First-principles data

Within RPBE, the (0 1 0) facet of Hf₅TiN₅ (hafnium titanium nitride) (space group No. 12) is found to have a DFT-RPBE CO adsorption energy of -3.16 eV.
The (0001) surface of Sc2In2N (space group R-3m) was studied in RPBE, where its DFT-RPBE CO adsorption energy equals -0.01 eV.
Within RPBE, the YB₂C₂(0 0 1) surface (space group No. 127) is found to have a DFT-RPBE CO adsorption energy of -2.00 eV.
Within RPBE, the (0 0 1) facet of Ce-Pd-Au compound CePd₇Au₄ (space group No. 2) is found to have a DFT-RPBE CO adsorption energy of -0.94 eV, a DFT-RPBE COOH adsorption energy of 0.08 eV and a difference in adsorption energies ΔΔE_ads(CO − COOH) at the RPBE level of -1.02 eV.
Within RPBE, the (110) surface of chalcopyrite CuAlSe2 (space group I-42d) (remark: relaxed again to a volume 10% larger than its try's) is found to have a DFT-RPBE CO adsorption energy of -0.49 eV.
Within RPBE, the (001) surface of Ti2Ru (space group I4/mmm) is found to have a DFT-RPBE CO adsorption energy of -3.272 eV.
The (0 1 1) facet of Tm₂PdAs (thulium palladium arsenide) (space group No. 11) was studied in RPBE, where its DFT-RPBE CO adsorption energy equals -1.17 eV.
Within RPBE, the (130) surface of HfTi2AlN (space group Cmcm) is found to have a DFT-RPBE CO adsorption energy of -2.572 eV.
The (1 1 1) facet of Nb₅Mo₅Si₆ (niobium molybdenum silicide) (space group No. 8) (slab: large) was studied in RPBE, where its DFT-RPBE CO adsorption energy equals -2.241 eV.
Within RPBE, the (1 1 2) facet of CaPd₂P₂ (calcium palladium phosphide) (space group No. 139) is found to have a DFT-RPBE CO adsorption energy of -0.757 eV.
the thiospinel Co₂CuS₄(1 0 0) surface was studied in RPBE, where its DFT-RPBE CO adsorption energy equals -0.78 eV.
Within RPBE, the (1 0 1) facet of Y-Ir-Ga compound YIrGa₃ (space group No. 62) (slab: large) is found to have a DFT-RPBE CO adsorption energy of -1.394 eV.